| crystal | space group | observed | theory | result |
|---|---|---|---|---|
| Li2NiNCl | P4/mmm | - | DFT (r2SCAN) | density 2.96 g/cm³; energy above competing phases 217 meV/atom; cohesive energy 3.57 eV/atom |
| Ag4CuI4Br | I-4, No. 82 | - | r2SCAN+rVV10 | density 5.65 g/cm³; energy above competing phases 33 meV/atom; cohesive energy 2.66 eV/atom |
| LaNiIn4 | Cmcm, No. 63 | - | DFT (r2SCAN) | density 7.91 g/cm³; energy above competing phases -24 meV/atom; cohesive energy 3.52 eV/atom; states at Fermi level 0.37 per eV per atom |
| NiPdZn2 | P4/mmm, No. 123 | - | DFT (r2SCAN) | density 9.57 g/cm³; energy above competing phases 37 meV/atom; cohesive energy 3.31 eV/atom; states at Fermi level 0.27 per eV per atom |
| Hf3AlC2 MAX phase | P63/mmc, No. 194 | density = 10.65 g/cm³ (theoretical density from lattice parameters) | DFT (r2SCAN) | density 10.65 g/cm³; energy above competing phases -1 meV/atom; cohesive energy 7.22 eV/atom; states at Fermi level 0.22 per eV per atom |
| Ti2Au2Al | I4/mmm, No. 139 | - | DFT-PBEsol | density 10.55 g/cm³; states at Fermi level 0.28 per eV per atom |
| YbCu2Ge2 | I4/mmm | - | DFT (r2SCAN) | density 8.83 g/cm³; energy above competing phases -70 meV/atom; cohesive energy 3.99 eV/atom; states at Fermi level 0.48 per eV per atom |
| LuReC2 | P63/mmc, No. 194 | - | DFT (r2SCAN) | density 13.93 g/cm³; energy above competing phases 91 meV/atom; cohesive energy 7.09 eV/atom; states at Fermi level 0.07 per eV per atom |
| TiWP2 | Imm2 | - | DFT (r2SCAN) | density 8.29 g/cm³; energy above competing phases -9 meV/atom; cohesive energy 5.74 eV/atom; states at Fermi level 0.08 per eV per atom |
| Cs2SeI6 | Fm-3m, No. 225 | - | r2SCAN+rVV10 | density 4.89 g/cm³; energy above competing phases -1 meV/atom; cohesive energy 2.29 eV/atom |
| sodium tetrathiovanadate (Na3VS4) | P-421c, No. 114 | - | r2SCAN+rVV10 | density 2.41 g/cm³; energy above competing phases 19 meV/atom; cohesive energy 3.80 eV/atom |
| CsScGeCl6 | F-43m, No. 216 | - | r2SCAN+rVV10 | density 2.86 g/cm³; energy above competing phases 96 meV/atom; cohesive energy 3.80 eV/atom |
| Ca2IrH5 | I4mm, No. 107 | Ca2IrH5 (fluorite-type metal lattice, Fm-3m): density = 4.8 g/cm³ | DFT (r2SCAN) | density 4.90 g/cm³; energy above competing phases -59 meV/atom; cohesive energy 3.59 eV/atom |
| Gd2CuCoO6 | R-3, No. 148 | - | r2SCAN+U | density 8.26 g/cm³; energy above competing phases 45 meV/atom |
| Tl2BaF4 | I4/mmm | - | DFT (r2SCAN) | density 6.81 g/cm³; energy above competing phases 10 meV/atom; cohesive energy 4.25 eV/atom |
| Cu2Te3 | P-3m1, No. 164 | - | r2SCAN+rVV10 | density 7.28 g/cm³; cohesive energy 3.04 eV/atom; states at Fermi level 0.673 per eV per atom |
| TlPbSeF | R3m | - | rev-vdW-DF2 | density 8.26 g/cm³ |
| NaLiPb2Te3 | R3m | - | DFT (r2SCAN) | density 5.99 g/cm³; cohesive energy 2.90 eV/atom |
| ZrP2O6 | R-3, No. 148 | - | vdW-DF3-opt2 | density 3.05 g/cm³; energy above competing phases 22 meV/atom |
| Mg2TlGa | Fm-3m | - | DFT (r2SCAN) | density 6.28 g/cm³; energy above competing phases 76 meV/atom; cohesive energy 2.13 eV/atom; states at Fermi level 0.32 per eV per atom |
| Th3CdN | Pm-3m | - | DFT-PBEsol | density 11.33 g/cm³; states at Fermi level 0.98 per eV per atom |
| Pd4Cu3In | P4/nmm | - | DFT (r2SCAN) | density 10.72 g/cm³; energy above competing phases 17 meV/atom; cohesive energy 4.10 eV/atom; states at Fermi level 0.21 per eV per atom |
| LuCu4Ag | F-43m, No. 216 | - | DFT (r2SCAN) | density 10.32 g/cm³; energy above competing phases -49 meV/atom; cohesive energy 4.03 eV/atom; states at Fermi level 0.56 per eV per atom |
| fluorite-type niobium dihydride | Fm-3m, No. 225 | cohesive energy = 4.13 eV per atom | r2SCAN+rVV10 | density 6.75 g/cm³; energy above competing phases -34 meV/atom; cohesive energy 4.10 eV/atom; states at Fermi level 0.31 per eV per atom |